Computed values

GaAlO₂ in R-3m, +1.2% strain applied along the [1-100] axis | mBEEF | electronic density of states near the Fermi level (within about 0.2 eV) 0.027 states/eV per atom | strain energy 1.709 meV atom⁻¹ | uniaxial stress (tension positive) 4.064 GPa
zinc-blende BP | r2SCAN | unit cell dimension a 4.532 Å | volumetric mass density 2.982 g/cm3 | nearest-neighbor distance averaged over all atoms 1.962 Å | average distance from P to its 4 nearest neighbors 1.962 Å [experiment: a = 4.538 Å, density = 2.97 g/cm³ (sphalerite, theoretical (X-ray) density)]